Computed values

ωB97X-D3(BJ) (ωB97X-V for some structures) predicts that an intermediate of the gas-phase addition RuO4 + BH3 → RuH(O)3(BH2O) (singlet, with both the old and the new bonds) has an entropy at 298 K and 1 bar relative to the separated reactants of -131.3 J/(mol K).
ωB97X-D3(BJ) predicts that the encounter complex for gas-phase formation of Ta(N(CH3)2)Br4 and SiH3Br from TaBr5 and SiH3N(CH3)2 by ligand exchange (spin singlet) has an entropy at 298 K and 1 bar relative to the separated reactants of -200.4 J/(mol K) and a total Hirshfeld charge on the first reactant's atoms of -0.13 e.
ωB97X-D3(BJ) gives the gas-phase HfF4 + AlH3 ligand-exchange product complex before dissociation into HfHF3 and AlH2F (spin singlet) an entropy at 298 K and 1 bar relative to the separated reactants of -130.6 J/(mol K), a F-Al distance (additional bond between the two reactants) of 1.83 Å, a F-Al Mayer bond order (additional bond between the two reactants) of 0.57 and a total Hirshfeld charge on the first reactant's atoms of -0.01 e.
ωB97X-D3(BJ) predicts that the gas-phase MoOF4 + AlH(CH3)2 ligand-exchange product complex before dissociation into MoH(O)F3 and Al(CH3)2F (spin singlet) has an entropy at 298 K and 1 bar relative to the separated reactants of -168.9 J/(mol K), a Mo-C distance (additional bond between the two reactants) of 2.20 Å, a Mo-C Mayer bond order (additional bond between the two reactants) of 0.97, a F-Al distance (additional bond between the two reactants) of 1.70 Å, a F-Al Mayer bond order (additional bond between the two reactants) of 0.81 and a total Hirshfeld charge on the first reactant's atoms of -0.38 e.
ωB97X-D3(BJ) gives an intermediate in the insertion reaction TiBr4 + SiF2 → Ti(SiBrF2)Br3 in the gas phase (spin multiplicity 1, containing both the breaking and the forming bonds) an entropy at 298 K and 1 bar relative to the separated reactants of -152.0 J/(mol K) and a total Hirshfeld charge on the first reactant's atoms of -0.03 e.
ωB97X-D3(BJ) predicts that an intermediate of the gas-phase ligand exchange Cu(iPr-amd) + Al(CH3)3 → Cu(CH3) + Al(iPr-amd)(CH3)2 (singlet, with both the old and the new bonds; iPr-amd: N,N'-diisopropylacetamidinate) has an entropy at 298 K and 1 bar relative to the separated reactants of -212.4 J/(mol K), a Cu-Al distance (additional bond between the two reactants) of 2.38 Å, a Cu-Al Mayer bond order (additional bond between the two reactants) of 0.29 and a total Hirshfeld charge on the first reactant's atoms of 0.28 e.
ωB97X-D3(BJ) predicts that the reactant complex (RC) for the ligand-exchange reaction IrCl(CO)3 + Al(CH3)3 → Ir(CH3)(CO)3 + Al(CH3)2Cl in the gas phase (spin singlet) has an entropy at 298 K and 1 bar relative to the separated reactants of -178.6 J/(mol K) and a total Hirshfeld charge on the first reactant's atoms of 0.32 e.
ωB97X-D3(BJ) gives the reactant complex of the gas-phase reaction HfCpCl3 + Si(NH2)4 → Hf(NH2)Cl3 + Si(NH2)3(cyclo[CHCHCHCHCH]) (singlet; second reactant: a molecular model of an amino group; surface modeled: silicon nitride) an entropy at 298 K and 1 bar relative to the separated reactants of -209.0 J/(mol K), a Hf-N distance (additional bond between the two reactants) of 2.40 Å, a Hf-N Mayer bond order (additional bond between the two reactants) of 0.48, a Cl-Si distance (additional bond between the two reactants) of 2.92 Å, a Cl-Si Mayer bond order (additional bond between the two reactants) of 0.18 and a total Hirshfeld charge on the first reactant's atoms of -0.34 e.